formula, space group, system, method, remark, result
RbLiTa2O6, Amm2, -, SevenNet-0 (machine-learned potential), -, volume per atom 13 Å³ per atom
WTaCSi, R3m, -, LDA, -, volume per atom 13 Å³ per atom
Hf2Zr4Ni3Pt3Ge6, P-4m2, +0.75% shear strain between [100] and [001], PBEsol, -, electron effective mass m* 0.60 m₀
Cd2HgSeTe2, P3m1, -, SevenNet-0 (machine-learned potential), without LO-TO splitting, highest phonon wavenumber at q = 0 (without LO–TO splitting) 152 cm^-1